{"compound": "Si₂CN₄", "space_group": "Aea2, orthorhombic", "system": "interstitial Ar atom", "method": "HSE06", "shortest Ar–C separation, defect charge 0 [Å]": 2.70, "shortest Ar–N separation, defect charge -2 [Å]": 2.83, "shortest Ar–C separation, defect charge -4 [Å]": 2.83}